{"compound": "rocksalt HgTe (210)", "space_group": "Fm-3m, cubic", "system": "outermost layer half a layer of HgTe, subsurface HgTe", "method": "r2SCAN+rVV10", "outer atoms move out from slab middle (Hg) [Å]": -0.21, "outer atoms move out from slab middle (Te) [Å]": 0.00}
{"compound": "CaLa2Se3", "space_group": "P-3m1", "system": "(10-10) surface, ending in half a plane of CaSe over LaSe", "method": "r2SCAN+rVV10", "outer atoms move out from slab middle (Ca) [Å]": -0.30, "outer atoms move out from slab middle (Se) [Å]": 0.00}
{"compound": "tetragonal MnGa₃ (100)", "space_group": "P4₂/mnm, tetragonal", "system": "outermost layer half a layer of Ga, subsurface Mn", "method": "r2SCAN", "outer atoms move out from slab middle (Ga) [Å]": -0.97}
{"compound": "triclinic LiInNb₃Cl₉ (100)", "space_group": "P-1, triclinic", "system": "outermost layer Li, subsurface In", "method": "r2SCAN", "outer atoms move out from slab middle (Li) [Å]": -0.68}
{"compound": "orthorhombic HfP₂ (100)", "space_group": "Pnma, orthorhombic", "system": "outermost layer P, subsurface P and Hf", "method": "r2SCAN", "outer atoms move out from slab middle (P) [Å]": -0.17}
{"compound": "cubic Laves phase ZrCo₂ (110)", "system": "outermost layer half a layer of Co, subsurface ZrCo", "method": "r2SCAN", "outer atoms move out from slab middle (Co) [Å]": -0.21}
{"compound": "monoclinic Sc₅SeS₅ (001)", "space_group": "C2/m, monoclinic", "system": "outermost layer half a layer of S, subsurface Sc, S and Sc", "method": "r2SCAN", "outer atoms move out from slab middle (S) [Å]": -0.04}
{"compound": "FeTaTe3", "space_group": "P21/m", "system": "(100) surface, ending in Te over Te and Te", "method": "r2SCAN+rVV10", "outer atoms move out from slab middle (Te) [Å]": 0.02}